Crystal & Space group & System & Theory & Calculated min. direct gap [eV] \\
\hline
Ga3AlPSb3 & P3m1 & (11-20) surface, 6.3 Å film & hybrid DFT (HSE06) & 1.016 \\